First-principles data

* surface-hydroxylated m-HfO₂(-111) (2.3 OH_t and 2.3 OH_br per nm²), C atom (bonded to 3 H and O; C-O 1.39 Å) of intact adsorbed Ti(OMe)4, coverage 0.76 per nm²: r²SCAN ΔSCF on r²SCAN+rVV10 geometries (remark: its lab check passed, but had no case like this; a bond of the surface opens) E_B(C 1s) (adsorbate-free surface E_vac = 0, calibrated to one experimental line) 292.65 eV
* SiO₂(101) (α-cristobalite, single SiOH: 4.9 nm⁻²), C atom (in C2H6GaO3; bonded to 3 H and Ga) of the adsorbed product of the step O-GaMe2* + O3 → O-GaMe(OOOMe)* (earlier: GaMe3 binds at O-H and loses Me as CH4), coverage 0.61 per nm²: r²SCAN ΔSCF on r²SCAN+rVV10 geometries (remark: its lab check passed, but had no case like this; the product may have lower forms) E_B(C 1s) (adsorbate-free surface E_vac = 0, calibrated to one experimental line) 289.82 eV
* hydroxylated α-Al2O3(0001), with 15.3 bridging OH per nm², C atom (in C4H10AlO2; bonded to H, O and 2 C) of the adsorbed product of the step O-AlMe(OiPr)* + H2O2 → O-Al(OMe)(OiPr)* + H2O (earlier: AlMe2(OiPr) monomer binds at O-H and loses Me as CH4), coverage 0.73 per nm²: PBEsol ΔSCF on r²SCAN+rVV10 geometries (remark: its lab check passed, but had no case like this; the product may have lower forms) E_B(C 1s) (adsorbate-free surface E_vac = 0, calibrated to one experimental line) 290.14 eV